Simulation summary

With PBEsol+D3(BJ), we obtain for the (100) surface of SrAu2Zn2 in I4/mmm (6.3 Å film) (remark: doubtful: it includes the strain energy of another functional's geometry) a surface energy per unit area of 1.45 J/m².